DFT results

## clean (101̄0) face of ZnO in the wurtzite structure, etch step CHF3(g) → CHF2 (on 1 O) + F (on 2 Zn) (CHF3 breaking its C-F bond), 1.34 nm² cell
r2SCAN+rVV10 results
remark: charges from the smooth valence density
AIM atomic charge of the reacting Zn at the TS geometry: 1.31 e
AIM atomic charge of the reacting O at the TS geometry: -1.13 e
AIM atomic charge of the reacting C at the TS geometry: 1.60 e
AIM atomic charge of the reacting F at the TS geometry: -0.71 e